Calculated properties

C at the O position adjacent to Mg at the Hf position in HfO<sub>2</sub> in Pca2<sub>1</sub> (charge +4, at a 4-fold site of O, C1 symmetry, local vibrational mode: the highest of 4, mainly a stretch of O-C) was studied in RPBE at r²SCAN's lattice (remark: its lab check passed, but had no case like this), where its mode frequency (harmonic) equals 1462 cm-1. Within PBEsol, the band of the rock of CH3 bonded to In (4 modes per cell) at the reacting site after the step InMe3 → InMe2* + Me* on Ru(0001) with hcp-site O at one-quarter-monolayer coverage in a (2×2) arrangement (in-plane cell area of 1.0 nm²) (remark: such values missed their lab check in r2SCAN+rVV10; another conformer than in r2SCAN+rVV10; the product may have lower forms) is found to have an intensity-weighted mean harmonic frequency of 736 cm-1.